1. orthorhombic MnFeIrNi5 in Pmm2: PET-OMat-S (machine-learned potential) volume per atom 12 Å³/atom